Calculated properties

Task: estimate the r²SCAN result for ZrNbO₄ (P-1).
Answer: largest atomic magnetic moment 0.41 μB, Js 0.00 T and magnetic energy difference ΔE = E_other − EFM (lowest-energy other order) -6 meV per magnetic atom

Task: estimate the r²SCAN result for CrSi (I41md).
Answer: largest atomic magnetic moment 1.05 μB, Js 0.00 T, magnitude of the spin polarization at the Fermi level 0.00 % and magnetic energy difference ΔE = E_other − EFM (lowest-energy other order) -17 meV per magnetic atom

Q: What does r2SCAN+rVV10 give for HgNiSe₂ (P6₃/m)?
A: The largest atomic magnetic moment is 0.47 μB, the Js is 0.00 T, the magnitude of the spin polarization at the Fermi level is 0.00 % and the magnetic energy difference ΔE = E_other − EFM (lowest-energy other order) is -5 meV per magnetic atom.

Q: What does r2SCAN+U+rVV10 give for CrXeF₆ (P2₁/c)?
A: The largest atomic magnetic moment is 1.56 μB, the Js is 0.00 T and the magnetic energy difference ΔE = E_other − EFM (lowest-energy other order) is -2 meV per magnetic atom.

Q: What does r²SCAN give for Sr2MoOS3 (Pc)?
A: The largest atomic magnetic moment is 1.31 μB, the Js is 0.00 T and the magnetic energy difference ΔE = E_other − EFM (lowest-energy other order) is -66 meV per magnetic atom.

Q: What does r2SCAN+U give for Y₂NiSiO₆ (Pna2₁)?
A: The largest atomic magnetic moment is 1.68 μB, the Js is 0.00 T and the magnetic energy difference ΔE = E_other − EFM (lowest-energy other order) is -2 meV per magnetic atom.

Task: estimate the HSE06 result for KLaReTcO6 (P-6m2).
Answer: largest atomic magnetic moment 1.23 μB, Js 0.00 T and magnetic energy difference ΔE = E_other − EFM (lowest-energy other order) -261 meV per magnetic atom

Task: estimate the r²SCAN result for Ni₃AuH (Pm-3m) (remark: the magnetic order is undecided).
Answer: largest atomic magnetic moment 0.48 μB, Js 0.00 T, magnitude of the spin polarization at the Fermi level 0.00 % and magnetic energy difference ΔE = E_other − EFM (lowest-energy other order) -3 meV per magnetic atom

Q: What does r2SCAN+rVV10 give for FeTe₂ (C2/m)?
A: The largest atomic magnetic moment is 2.44 μB, the Js is 0.00 T, the magnitude of the spin polarization at the Fermi level is 0.00 % and the magnetic energy difference ΔE = E_other − EFM (lowest-energy other order) is -29 meV per magnetic atom.

Task: estimate the r2SCAN+U result for MnScTiO5 (P21).
Answer: largest atomic magnetic moment 3.29 μB, Js 0.00 T and magnetic energy difference ΔE = E_other − EFM (lowest-energy other order) -3 meV per magnetic atom

Task: estimate the r²SCAN result for FrNiO₂ (Cmce).
Answer: largest atomic magnetic moment 1.68 μB, Js 0.00 T and magnetic energy difference ΔE = E_other − EFM (lowest-energy other order) -137 meV per magnetic atom

Task: estimate the r²SCAN result for Cu₃Co₄O₇ (R3m).
Answer: largest atomic magnetic moment 2.14 μB, Js 0.00 T and magnetic energy difference ΔE = E_other − EFM (lowest-energy other order) -165 meV per magnetic atom

Task: estimate the r²SCAN result for LiFe₆Ge₄ (R-3m).
Answer: largest atomic magnetic moment 2.58 μB, Js 0.00 T, magnitude of the spin polarization at the Fermi level 0.00 % and magnetic energy difference ΔE = E_other − EFM (lowest-energy other order) -30 meV per magnetic atom

Q: What does r²SCAN give for Sr₂CoSe₄ (Pc)?
A: The largest atomic magnetic moment is 2.24 μB, the Js is 0.05 T, the magnitude of the spin polarization at the Fermi level is 100 % and the magnetic energy difference ΔE = E_other − EFM (lowest-energy other order) is -16 meV per magnetic atom.

Q: What does r2SCAN+U give for Li3MnO4 (P-43m)?
A: The largest atomic magnetic moment is 1.56 μB, the Js is 0.00 T and the magnetic energy difference ΔE = E_other − EFM (lowest-energy other order) is -3 meV per magnetic atom.

Task: estimate the r2SCAN+U result for FeRhO₃ (P6₃/mmc).
Answer: largest atomic magnetic moment 3.71 μB, Js 0.00 T and magnetic energy difference ΔE = E_other − EFM (lowest-energy other order) -264.3 meV per magnetic atom

Task: estimate the r2SCAN+rVV10 result for FeRh₃Bi₁₂ (R-3).
Answer: largest atomic magnetic moment 2.02 μB, Js 0.00 T, magnitude of the spin polarization at the Fermi level 0.00 % and magnetic energy difference ΔE = E_other − EFM (lowest-energy other order) -8 meV per magnetic atom

Task: estimate the r2SCAN+rVV10 result for AuRuF7 (P-1).
Answer: largest atomic magnetic moment 1.07 μB, Js 0.00 T and magnetic energy difference ΔE = E_other − EFM (lowest-energy other order) -8 meV per magnetic atom

Q: What does r2SCAN+U give for AlVSiBO6 (P21/c)?
A: The largest atomic magnetic moment is 2.26 μB, the Js is 0.00 T and the magnetic energy difference ΔE = E_other − EFM (lowest-energy other order) is -7 meV per magnetic atom.

Q: What does r²SCAN give for Ta3AgSi (C2) (remark: the magnetic order is undecided)?
A: The largest atomic magnetic moment is 0.19 μB, the Js is 0.01 T, the magnitude of the spin polarization at the Fermi level is 0.00 % and the magnetic energy difference ΔE = E_other − EFM (lowest-energy other order) is 0.0 meV per magnetic atom.

Task: estimate the r²SCAN result for TiVCrSb₃ (P-6c2).
Answer: largest atomic magnetic moment 3.27 μB, Js 0.00 T, magnitude of the spin polarization at the Fermi level 0.00 % and magnetic energy difference ΔE = E_other − EFM (lowest-energy other order) -49 meV per magnetic atom

Task: estimate the r²SCAN result for HfTi₂ (P6/mmm).
Answer: largest atomic magnetic moment 0.71 μB, Js 0.00 T, magnitude of the spin polarization at the Fermi level 0.00 % and magnetic energy difference ΔE = E_other − EFM (lowest-energy other order) -15 meV per magnetic atom

Q: What does r2SCAN+U give for K2Na2Li2Co2O5 (P42/mnm)?
A: The largest atomic magnetic moment is 2.32 μB, the Js is 0.00 T and the magnetic energy difference ΔE = E_other − EFM (lowest-energy other order) is -44.5 meV per magnetic atom.

Task: estimate the r2SCAN+rVV10 result for AgCo2InTe6 (P1) (remark: the magnetic order is undecided).
Answer: largest atomic magnetic moment 1.44 μB, Js 0.09 T, magnitude of the spin polarization at the Fermi level 89 % and magnetic energy difference ΔE = E_other − EFM (lowest-energy other order) 0.0 meV per magnetic atom